Calculated properties

When the reaction RuCpEt(CO)2 → Ru(C5H5)Et(CO)* + CO* (RuCpEt(CO)2 = dicarbonyl(cyclopentadienyl)(ethyl)ruthenium) at a full inhibitor layer of bis(dimethylamino)dimethylsilane (bound by SiMe2(NMe2)2 → SiC6H17N2* + ½ H2; 1.9 per nm²) on bare (0001) face of ruthenium (1.57 nm² cell) is calculated with r2SCAN+rVV10 (remark: an unconfirmed saddle; the inhibitors move aside, over an unknown barrier), the transition-state Ru-C distance of the reacting pairs, shorter of the two is 1.89 angstrom and the longer of the two Ru-C distances involved in the reaction at the transition state is 2.68 angstrom.